Simulation summary

## Y on Ti's site in amorphous Ti35Al15N50, mean over sites
RPBE on r2SCAN geometries results
remark: not checked against measurements; a learned potential made the glass; other atoms move most in some hops; some hops end in hardly any well; only 1 site gave a value; sites were chosen for an easy hop of the host's atom
activation energy of the vacancy hop relative to Ti's own (barrier difference less binding): -1.17 eV